Simulation summary

- amorphous In-Ga-O with In:Ga = 3:1, O atom (neighbours In at 2.07 Å (which has 4 O), In at 2.15 Å (6 O), In at 2.20 Å (6 O); 2.83 Å from the defect) at an O vacancy (charge 0; the missing O was bonded to 2 In and 1 Ga; nearest metals Ga at 1.6 Å, In at 2.0 Å, In at 2.2 Å, Ga at 3.0 Å and In at 3.5 Å): HSE06 ΔSCF on r2SCAN geometries (remark: not checked against measurements; a learned potential made the glass) ΔEB(O 1s) with respect to the pristine-film O average -0.24 eV
- extra Ir atom in fluorosilicate glass (SiOF) with 7% F, mean of per-cell minimum-energy sites: r²SCAN (remark: not checked against measurements; the glass is a bond-switching model; inside a band) (+2/+3) triple donor level above the valence band -1.02 eV
- cubic intermetallic Al₃Li (space group Pm-3m), no deviation from stoichiometry: PBEsol + transition-state theory with r2SCAN vibrations (remark: the same calculation in r2SCAN missed its lab check on diffusion in compounds; a lower path may exist) Ea of the net-transport (non-tracer) diffusivity of Li at 300 °C 1.87 eV, log₁₀ of the Li diffusivity for net mass transport (not the tracer diffusivity) in cm²/s at 100 °C -25.0, log₁₀ of the Li diffusivity for net mass transport (not the tracer diffusivity) in cm²/s at 300 °C -16.2, log₁₀ of the Li diffusivity for net mass transport (not the tracer diffusivity) in cm²/s at 400 °C -13.7
- cyclo[CH(SiCl)CHCHCHCH]* → Cp(ads) + SiCl* on the Co/Si-terminated (110) surface of CoSi₂: r2SCAN+rVV10//rev-vdW-DF2 (remark: not checked against measurements) reaction energy with each species adsorbed separately -0.48 eV
- β-Si₃N₄(0001) with 6.0 NH₂/nm² and 6.0 NH/nm², band of the symmetric N-H stretch of weakly hydrogen-bonded NH2 bonded to Si (5 modes per cell) at the reacting site before the step Mo(CO)6 → Mo(CO)5* + CO, 1.5 nm² supercell: r2SCAN+rVV10 (remark: such values missed their lab check in r2SCAN+rVV10; rough for a hydrogen-bonded group) 0→1 transition wavenumber (Morse oscillator estimate) 3340 cm-1
- the gas-phase dissociation SiF(NMe2)3⁺ → SiF(NMe2)2 + NMe2⁺: ωB97M-V//ωB97X-D3(BJ) (remark: not checked against measurements; a ground state's spin is unsure; the ion is taken intact, though it has a lower isomer) fragmentation energy at 0 K 5.63 eV
- a vacancy of Zr in amorphous Ni50Zr50, mean over sites: r²SCAN (remark: not checked against measurements; a learned potential made the glass; only 2 sites gave a value; sites were chosen for an easy hop of the host's atom) formation energy under Zr-rich conditions (μ_Zr set to bulk Zr) 2.31 eV
- Si dangling bond backed by two Si and one Ge near the interface of the HfO₂/SiO₂ stack on Si₀.₅Ge₀.₅(001) strained to Si, 0.6 Å into the Si0.5Ge0.5 from interface 4, the lower (001) face of Si0.5Ge0.5 against SiO2, total charge 0, reaction: Si• + H2 → Si-H + H: LC-ωPBE (remark: one path at one site in one model; the released atom ends up bonded, not free; the products have a lower arrangement; the same calculation in HSE06 missed its lab check) ΔEFS vs. DB⁰ + H₂(g) 0.64 eV
- gaseous SeCl(OMe): PBE0-D3(BJ) Se-Cl bond length (central atom to ligand) 2.168 angstrom, Se-O bond length (central atom to ligand) 1.763 angstrom, IAO atomic charge at the Se center 0.53 e, q_Bader(Se), central atom 0.82 e
- gaseous InBr3(thf)⁻, doublet, anion of: tribromo(tetrahydrofuran)indium: ωB97X-D3(BJ) widest Br–In–O angle 83 deg
- Ru(0001) with 4.0 Br per nm² on its terrace, etch step *RuBr + *Br → RuBr2(g) (the Ru is an adatom, and takes Br from the terrace), 1.01 nm² cell: r2SCAN+rVV10 (remark: not checked against measurements; a higher saddle may lie on the way) activation energy barrier 0.48 eV, activation energy of the reverse reaction, measured from the adsorbed products 0.41 eV
- wet-etch step in which liquid water breaks the Si-H bond of the silicon model cluster SiH(SiH₃)₂-H, 2 additional explicit water molecules, pure water, direct pathway without an adduct: r2SCAN-D4/SMD//B3LYP-D4 (remark: this method missed its lab check) Gibbs energy of activation at 25 °C taken as the largest increase from the reactants or any preceding minimum 119.9 kJ mol⁻¹, log10(k_Eyring/s⁻¹) per bond at 25 °C in pure water -8.2
- stepped silicon (001)-(2×1) surface, rebonded SB edge structure, all other surface sites capped by H, reaction Si3H8(g) → Si2H5* + SiH3* (dissociative adsorption) at the two atoms of the upper terrace's last dimer (bare Si and bare Si), surface cell area 4.73 nm²: transition-state theory on HSE06-D3(BJ)//r2SCAN+rVV10 (remark: r2SCAN+rVV10 missed its lab check on barriers) log10 k_ads→TS (k in s⁻¹) at 800 °C 9.6, log10 k_ads→TS (k in s⁻¹) at 1000 °C 10.0
- reaction iPr-amd* → CH3CH(CH3)NCCH3* + CH3CH(CH3)N* on Ni/Si-terminated NiSi(111), iPr-amd: N,N'-diisopropylacetamidinate: rev-vdW-DF2 carbon-nitrogen distance in the activated complex (bond being broken) 1.89 angstrom, TS imaginary mode frequency with a frozen slab (absolute value) 246 cm-1, net atomic Bader charges summed over the adsorbate in the transition state -2.13 e, ZPE difference between transition state and initial state -0.04 eV
- the gas-phase silylation AlCl3 + SiH4 → Al(SiH3)Cl2 + HCl: transition-state theory with Eckart tunneling on CCSD(T)//ωB97X-D3(BJ) (remark: not checked against measurements) common logarithm of the high-pressure limiting rate coefficient in cm³ molecule⁻¹ s⁻¹ at 100 °C -36.2, common logarithm of the high-pressure limiting rate coefficient in cm³ molecule⁻¹ s⁻¹ at 200 °C -31.1, common logarithm of the high-pressure limiting rate coefficient in cm³ molecule⁻¹ s⁻¹ at 300 °C -27.8, common logarithm of the high-pressure limiting rate coefficient in cm³ molecule⁻¹ s⁻¹ at 400 °C -25.4
- wurtzite Ga₀.₇₅Sc₀.₂₅N containing 25 at.% aluminum relative to total cations, stress-free, Ga₂₄Sc₁₂Al₁₂N₄₈ SQS supercell, one configuration: DFT-LDA (remark: not checked against measurements) piezoelectrically stiffened longitudinal sound velocity along the c axis 7.73 km s⁻¹
- reaction RhCp(CO)* → Rh(Cp)* + CO* on Al/Rh-terminated RhAl(110): rev-vdW-DF2 rhodium-carbon distance in the activated complex (bond being broken) 2.92 angstrom, TS imaginary mode frequency with a frozen slab (absolute value) 143 cm-1, net atomic Bader charges summed over the adsorbate in the transition state -1.07 e, ZPE difference between transition state and initial state -0.03 eV
- amorphous SiO₂ surface bearing 4.1 OH groups per nm², reaction Mo(cht)(CO)3 → Mo(cht)(CO)2* + CO (Mo(cht)(CO)3 = tricarbonyl(cycloheptatriene)molybdenum) at a full inhibitor layer of acetic acid (bound by AcOH + OH* → C2H3O2* + H2O; 3.4 per nm²), less one molecule per cell,, A = 1.45 nm², P = 10 Pa: transition-state theory on optB88-vdW//r2SCAN+rVV10 (remark: not checked against measurements; from a constrained structure, not a true saddle; one patch of a glass that a learned potential made; the slab has a lower form; with estimated vibrations) log10(net TOF / s⁻¹) at 150 °C, without competing reactions -16.3, log10(net TOF / s⁻¹) at 250 °C, without competing reactions -13.4, log10(net TOF / s⁻¹) at 350 °C, without competing reactions -11.4
- HfO₂ (polar orthorhombic Pca2₁) doped with Nd on 6.25% of the cation sublattice and charge-balanced by vacancies on 1.56% of O sites, (111) film, +2% epitaxial strain, one Hf₃₀Nd₂O₆₃ SQS supercell: r2SCAN+rVV10 (remark: not checked against measurements) direction-averaged clamped-strain static permittivity 24.9, low-frequency dielectric constant along the growth direction at constant strain 23.1, average high-frequency dielectric constant ε∞ 4.69, εaa(0) at fixed strain, a being the long axis 20.7, strain-clamped static dielectric constant εbb 25.8, static dielectric tensor component ε33 at fixed strain, with 3 along the polar axis c 28.3
- gas-phase electron-impact dissociative ionization SiHFBrI + e⁻ → Br⁺ + SiHFI + 2e⁻: CCSD(T)//ωB97X-D3(BJ) (remark: not checked against measurements) thermochemical threshold at 0 K 15.65 eV
- gas-phase dipolar dissociation e⁻ + PdO → Pd⁺ + O⁻ + e⁻: B2GP-PLYP-D3(BJ)//ωB97X-D3(BJ) (remark: not checked against measurements; includes a large, rough spin-orbit shift) thermochemical threshold at 0 K 8.99 eV
- Pt, Nᵢ diffusion, path: the lowest for long-range travel: RPBE (remark: the same calculation in PBEsol missed its lab check) lowest principal value of the elastic dipole difference, saddle point minus orientation-averaged ground state (positive = expansive) -3.5 eV, second-largest eigenvalue of the migration dipole tensor P_sad − ⟨Pgs⟩, ground state averaged over its orientations, positive sign for dilation 4.9 eV, largest principal value of the saddle-point elastic dipole tensor relative to the orientationally averaged ground-state dipole tensor (positive for lattice expansion) 7.4 eV
- gaseous HfFCl3, name: trichlorofluorohafnium: ωB97M-V//ωB97X-D3(BJ) proportion of Hf 5d character in the extra electron's orbital in the optimised anion structure 58 %, proportion of Hf 6s character in the extra electron's orbital in the optimised anion structure 26 %, proportion of Cl 3p character in the extra electron's orbital in the optimised anion structure 7 %, share of the attached electron's orbital in the relaxed anion not accounted for by the isolated atoms' occupied shells 8 %, RMS orbital radius of the additional electron in the relaxed negative ion 1.8 angstrom
- antipolar orthorhombic (Pbca) Hf0.25Zr0.75O2 with uncompensated vacancies on 1.56% of the O sites, stress-free, one quasi-random Zr24Hf8O63 cell: r2SCAN+rVV10 Bader charge of Hf (average) 2.73 e, Bader charge of Zr (average) 2.64 e, Bader charge of O (average) -1.35 e